r2SCAN+U predicts that VLu$_2$O$_5$ (C2/c) (remark: the magnetic order is undecided) has a maximum local moment m$_{max}$ of 0.71 μB, a magnetization of 0.11 T and a magnetic energy difference ΔE = E$_{other}$ − E$_{FM}$ (lowest-energy other order) of 0.0 meV per magnetic atom. HSE06 predicts that NbAgBa$_2$O$_6$ (Fm$\bar{3}$m) has a calculated band gap E$_g$ of 1.7 eV. r²SCAN predicts that In$_3$O$_5$ (P2$_1$/c) has a formation enthalpy of -1.6 eV per atom. r2SCAN+U gives Mn2Au2O5 (C2) an average volume per atom of 12 Å^3/atom.